First-principles data

A two-dimensional (2D) nanosheet of Mo$_{2}$W$_{3}$S$_{7}$Se$_{3}$ in No. 8 (2L) was studied in r2SCAN meta-GGA, where its hole mass (harmonic mean over directions) equals 1.130 m_e. Within rev-vdW-DF2, InCu$_{2}$Ba (11$\bar{2}$0) in No. 166 (4.5 Å thick layer) (remark: doubtful: it includes the strain energy of another functional's geometry) is found to have a surface energy of 0.77 J/m2. Within SevenNet-l3i5 (machine-learned potential), ordered Zn$_{0.75}$Cd$_{0.25}$S in No. 6 is found to have a volume of 21.6 Å³/atom. Within r²SCAN+D3(BJ)-ATM+SOC, the (100) surface of HfZrAg in I4mm (6.4 Å film) is found to have a density of states within about 0.2 eV of the Fermi level of 1.129 states/eV per atom. PbBiHgHf6 in P-6, #174 was studied in PET-OMAD-S (machine-learned potential), where its transverse speed of sound in a polycrystal equals 1.604 km/s and its elastic Debye temperature equals 191.9 K. Within SCAN+rVV10, a neutral Ag vacancy in AgRhCa$_{2}$N in No. 123 (relative to the pure elements, supercell of 30 atoms) (remark: doubtful: it includes the strain energy of another functional's geometry) is found to have a formation energy of 0.54 eV. A neutral Pr vacancy in Ge2PrRu2 in I4/mmm, tetragonal (supercell of 25 atoms) was studied in DFT (PBEsol), where its mean outward shift of the defect site's first shell of neighbours equals 0.007 Å and its largest shift of a host atom equals 0.052 Å. CuLuSi (11$\bar{2}$0) in No. 194 (8.1 Å thick layer) was studied in DFT (PBEsol), where its surface energy equals 1.90 J/m2. Within MGGAC, Ni$_{4}$CaO$_{8}$ in No. 166 is found to have a largest spin moment on one atom of 1.693 μB. Within r²SCAN+SOC, Mo$_{3}$V (010) in No. 71 (8.7 Å thick layer) is found to have a work function of 4.62 eV. Within SG4, a (001) surface slab of Ga$_{2}$Ni$_{2}$Sr (ca. 9 Å thick, in the ordered crystal's own setting) is found to have a density of states within about 0.2 eV of the Fermi level of 0.658 states/eV per atom. Within OFR2, WTa$_{2}$ZrC$_{4}$ in No. 160 (remark: doubtful: it includes the strain energy of another functional's geometry) is found to have a formation energy of -0.61 eV/atom. PbSn$_{2}$Si$_{3}$C$_{4}$Ge$_{2}$ in No. 1 was studied in DFT (PBEsol), where its density of states within about 0.4 eV of the Fermi level equals 0.242 states/eV per atom. Within r²SCAN+SOC, the (110) surface of ScZrRuIr in F-43m (6.8 Å film) is found to have a surface energy of 2.23 J/m2. Zr2CrTiMn2 in Cmcm was studied in DFT (PBEsol), where its mean distance from Ti to its 12 nearest neighbours equals 2.736 Å. CoIr$_{2}$Sc$_{3}$ (010) in No. 65 (6.7 Å thick layer) was studied in r²SCAN+rVV10 (remark: doubtful: it includes the strain energy of another functional's geometry), where its surface energy equals 2.24 J/m2. Within r2SCAN meta-GGA, MgCd2HgTe4 in R3m is found to have a mean electron effective mass of 0.07 m_e. Within r2SCAN meta-GGA, Mo6CuPt in Pm-3 is found to have a shear modulus (Hill average) of 105.3 GPa, a Young's modulus (Hill average) of 279.3 GPa, an energy of mixing from Mo3Pt and Mo3Cu in the Pm-3n structure of -10.48 meV/atom, a Poisson's ratio (Hill average) of 0.327, a longitudinal speed of sound in a polycrystal of 5.971 km/s and a transverse speed of sound in a polycrystal of 3.030 km/s. Within SevenNet-0 (machine-learned potential), VMgN$_{2}$ (11$\bar{2}$0) in No. 166 (5.8 Å thick layer) is found to have a surface energy of 1.20 J/m2. A neutral Pt vacancy (next to 1 Ge and 11 Pt) in Pt$_{5}$Ge in No. 12 (36 atoms/cell) was studied in r2SCAN meta-GGA, where its mean outward shift of the defect site's first shell of neighbours equals -0.061 Å and its largest shift of a host atom equals 0.107 Å. VAl12 in Im-3 was studied in r²SCAN+rVV10, where its density of states within about 0.4 eV of the Fermi level equals 0.494 states/eV per atom. The neutral H interstitial in Sn$_{3}$Pt$_{12}$Sc in No. 123 (relative to the pure elements, supercell of 32 atoms) was studied in r2SCAN meta-GGA, where its formation energy equals 0.47 eV. Within HSE06 hybrid DFT, Nb4CrN5 in I4/m is found to have a net magnetic moment of 0.27 μB/atom. Within PET-OMat-S (machine-learned potential), GaNi$_{2}$Pt in No. 119 is found to have an elastic constant C44 of 80.98 GPa, a Poisson's ratio (Hill average) of 0.360, a longitudinal speed of sound in a polycrystal of 4.631 km/s, a transverse speed of sound in a polycrystal of 2.168 km/s and an elastic Debye temperature of 310.5 K. The (100) surface of Cd5S2Se3 in C2 (18.9 Å film) was studied in DFT (PBEsol), where its theoretical band gap equals 0.64 eV. Within DFT-LDA, a (11$\bar{2}$0) surface slab of Ni$_{2}$Pt$_{7}$ (~7 Å slab cut parallel to the {211} planes of the cubic parent structure) is found to have a density of states within about 0.2 eV of the Fermi level of 1.873 states/eV per atom, a spin polarisation near the Fermi level of -30.16 % and a largest spin moment on one atom of 0.820 μB. Pb2SnSeTe2 in P3m1 was studied in HSE06 hybrid DFT (remark: doubtful), where its mean electron effective mass equals 0.14 m_e. The (100) surface of LaVO3 in Pnma (5.5 Å film) was studied in HSE06 hybrid DFT (remark: not the ground state; doubtful), where its theoretical band gap equals 1.75 eV. Measurements on bulk LaVO3 (Pnma) find an optical gap of 1.0 eV (indirect absorption edge, approximate). Within r2SCAN meta-GGA, a neutral W vacancy (site 1 of 2) in Zr3W3N4 in C2 (30-atom cell) is found to have a mean outward shift of the defect site's first shell of neighbours of 0.092 Å and a largest shift of a host atom of 0.130 Å. Within r2SCAN meta-GGA, ZnGeAs$_{2}$ in No. 115 is found to have a density of states within about 0.4 eV of the Fermi level of 0.051 states/eV per atom. Within r2SCAN meta-GGA, Ti$_{3}$Si$_{2}$ in No. 127 is found to have a volume of 15.2 Å³/atom. Within HSE06 hybrid DFT, AlFeGd$_{3}$S$_{7}$ in No. 173 (remark: doubtful: the run may have ended in a false, metastable or unconverged electronic or spin state) is found to have a theoretical widest gap near the Fermi level of 2.900 eV and a theoretical gap between filled and empty levels of 2.900 eV.